C8H8O2Te2 in P-1, triclinic, (001) plane strained biaxially by +1%, remaining dimensions unchanged by r2SCAN+D3(BJ)-ATM => theoretical lowest direct bandgap 0.655 eV
As2ClFH8 in F-43m, cubic by DFT-PBEsol => theoretical lowest direct bandgap 4.615 eV
Rb4HfS4 in I-42m by DFT-HSE06 => theoretical lowest direct bandgap 3.412 eV
BeCdPb2S4 in P3m1, trigonal by MVS => theoretical lowest direct bandgap 1.282 eV
ordered Mg0.5Cd0.5CO3 in R-3, rhombohedral, with the lattice vectors of MgFeC2O6 by B3PW91 => theoretical lowest direct bandgap 7.224 eV
CaAl2As2 in P63/mmc, on the lattice of CaTl2As2 by HSE03 => theoretical lowest direct bandgap 0.205 eV
chalcopyrite copper gallium disulfide, ε_[100] = -0.75%, uniaxial by GW (G0W0@r2SCAN) => theoretical lowest direct bandgap 1.684 eV; vs experiment: unstrained CuGaS2 (I-42d): band gap = 2.33 eV
AgCuO3P in Pc, monoclinic by HSE12s+SOC => theoretical lowest direct bandgap 2.448 eV, direction-averaged hole mass mh (harmonic mean) 1.650 mₑ